First-principles data

Q: What does r2SCAN+SOC give for Sc7As2Te2 (Imm2) (remark: doubtful: the average over energy may be far from the value at the Fermi level itself, and can even change the other way)?
A: The density of electronic states g(E) within roughly 0.4 eV on either side of the Fermi level is 0.865 states/eV per atom.

Q: What does vdW-DF-C09 give for La2FeGaC (P4/mmm)?
A: The density of electronic states g(E) within roughly 0.4 eV on either side of the Fermi level is 0.819 states/eV per atom, the spin polarization around the Fermi energy is -11.98 % and the largest single-site spin moment (m_max) is 1.056 μ_B.

Q: What does HISS give for As substituting for Sb (4-fold site) in Ru9Zn7Sb8 (Fm-3m) (1 in 8)?
A: The density of electronic states g(E) within roughly 0.4 eV on either side of the Fermi level is 0.311 states/eV per atom.

Q: What does r2SCAN give for a neutral H interstitial in ScCoH3 (Cmcm) (40-atom cell)?
A: The density of electronic states g(E) within roughly 0.4 eV on either side of the Fermi level is 0.191 states/eV per atom, the spin polarization around the Fermi energy is 49.14 %, the M_tot per cell is 8.999 μ_B and the largest single-site spin moment (m_max) is 1.198 μ_B.

Q: What does r2SCAN give for Pd substituting for Ru in skutterudite NdRu4Sb12 (12.5% Pd)?
A: The density of electronic states g(E) within roughly 0.4 eV on either side of the Fermi level is 0.347 states/eV per atom, the spin polarization around the Fermi energy is 63.86 %, the M_tot per cell is 6.082 μ_B and the largest single-site spin moment (m_max) is 2.954 μ_B.

Task: estimate the optPBE-vdW result for Au substituting for Pt in Nb2PtSi2 (P4/mbm) (1 in 6).
Answer: density of electronic states g(E) within roughly 0.4 eV on either side of the Fermi level 0.571 states/eV per atom

Task: estimate the PBEsol result for a neutral Cu-site vacancy (next to 8 Cu and 4 Ni) in RhNiCu6 (P4/mmm) (32-atom cell).
Answer: density of electronic states g(E) within roughly 0.4 eV on either side of the Fermi level 0.864 states/eV per atom

Q: What does rMS-RPBEl give for a neutral Se-site vacancy (site 2 of 3) in La8P3Se5 (R-3m) (32-atom cell)?
A: The density of electronic states g(E) within roughly 0.4 eV on either side of the Fermi level is 0.478 states/eV per atom.

Task: estimate the r2SCAN result for In substituting for Pb in Ag5Pb2O6 (P-31m) (1 in 4).
Answer: density of electronic states g(E) within roughly 0.4 eV on either side of the Fermi level 0.064 states/eV per atom

Q: What does r2SCAN give for Ba8RhPtAg2 (P2/m)?
A: The density of electronic states g(E) within roughly 0.4 eV on either side of the Fermi level is 0.620 states/eV per atom.

Task: estimate the HISS result for In substituting for Sn in LaPtSn (P31m) (1 in 9).
Answer: density of electronic states g(E) within roughly 0.4 eV on either side of the Fermi level 0.214 states/eV per atom

Task: estimate the r2SCAN result for MgMnPd6 (I4mm).
Answer: density of electronic states g(E) within roughly 0.4 eV on either side of the Fermi level 0.707 states/eV per atom, spin polarization around the Fermi energy -10.60 % and largest single-site spin moment (m_max) 4.293 μ_B

Q: What does r2SCAN+D3(BJ) give for In substituting for Mg in MgRhSb (F-43m) (1 in 8)?
A: The density of electronic states g(E) within roughly 0.4 eV on either side of the Fermi level is 0.543 states/eV per atom.

Task: estimate the r2SCAN+rVV10 result for Sn substituting for Bi in YZrBi (I4/mmm) (1 in 10).
Answer: density of electronic states g(E) within roughly 0.4 eV on either side of the Fermi level 0.925 states/eV per atom

Q: What does r2SCAN give for Mg5HfAg4 (P4/mmm)?
A: The density of electronic states g(E) within roughly 0.4 eV on either side of the Fermi level is 0.424 states/eV per atom.

Q: What does PBEsol give for Ga substituting for Rh in Sr3RhN3 (P63/m) (1 in 4)?
A: The density of electronic states g(E) within roughly 0.4 eV on either side of the Fermi level is 0.581 states/eV per atom.

Task: estimate the PBEsol result for Mo substituting for Ti in Ti2AlSn (P4/mmm) (1 in 16).
Answer: density of electronic states g(E) within roughly 0.4 eV on either side of the Fermi level 0.751 states/eV per atom

Task: estimate the MS-B86bl result for VS (Pnma).
Answer: density of electronic states g(E) within roughly 0.4 eV on either side of the Fermi level 0.811 states/eV per atom

Q: What does r2SCAN+D3(BJ)-ATM give for a neutral Cu vacancy (4-fold site) in MgCu2O4 (Imma) (28-atom cell)?
A: The density of electronic states g(E) within roughly 0.4 eV on either side of the Fermi level is 0.443 states/eV per atom, the spin polarization around the Fermi energy is -54.26 %, the M_tot per cell is 2.178 μ_B and the largest single-site spin moment (m_max) is 0.702 μ_B.

Task: estimate the HSE06 result for Li substituting for Au (next to 10 Au and 2 Sn) in zeta′-Au5Sn (1 in 20).
Answer: density of electronic states g(E) within roughly 0.4 eV on either side of the Fermi level 0.239 states/eV per atom

Task: estimate the BLYP result for Mg2Ni3Si (R-3m).
Answer: density of electronic states g(E) within roughly 0.4 eV on either side of the Fermi level 0.435 states/eV per atom

Task: estimate the r2SCAN result for Pd9Cu2Bi (P4/mmm).
Answer: density of electronic states g(E) within roughly 0.4 eV on either side of the Fermi level 0.784 states/eV per atom

Task: estimate the optPBE-vdW result for PtCu5 (P4/mmm).
Answer: density of electronic states g(E) within roughly 0.4 eV on either side of the Fermi level 0.406 states/eV per atom

Task: estimate the r2SCAN result for HfTa5W6 (Immm).
Answer: density of electronic states g(E) within roughly 0.4 eV on either side of the Fermi level 0.859 states/eV per atom

Task: estimate the r2SCAN result for Pt4Bi3SbSe4 (Cm) (remark: doubtful: the average over energy may be far from the value at the Fermi level itself, and can even change the other way).
Answer: density of electronic states g(E) within roughly 0.4 eV on either side of the Fermi level 0.411 states/eV per atom

Q: What does MS1 give for Si substituting for Ge in TiCu2Ge (P4/mmm) (25% Si)?
A: The density of electronic states g(E) within roughly 0.4 eV on either side of the Fermi level is 0.538 states/eV per atom.

Task: estimate the HSEsol result for Ag substituting for Ni in Ni4CuIn (F-43m) (1 in 16) (remark: not the ground state; doubtful).
Answer: density of electronic states g(E) within roughly 0.4 eV on either side of the Fermi level 0.600 states/eV per atom

Task: estimate the HISS result for PdAuSn (I4mm).
Answer: density of electronic states g(E) within roughly 0.4 eV on either side of the Fermi level 0.280 states/eV per atom

Task: estimate the r2SCAN result for In4GaTe4Se (Imm2).
Answer: density of electronic states g(E) within roughly 0.4 eV on either side of the Fermi level 0.413 states/eV per atom

Task: estimate the PBEsol result for Rb2NbCl6 (Fm-3m).
Answer: density of electronic states g(E) within roughly 0.4 eV on either side of the Fermi level 0.771 states/eV per atom

Q: What does r2SCAN give for TaPt9Ga2 (P4/mmm)?
A: The density of electronic states g(E) within roughly 0.4 eV on either side of the Fermi level is 0.404 states/eV per atom.

Task: estimate the r2SCAN+D3(BJ)-ATM result for Hf3ZrS5Te3 (P3m1).
Answer: density of electronic states g(E) within roughly 0.4 eV on either side of the Fermi level 0.200 states/eV per atom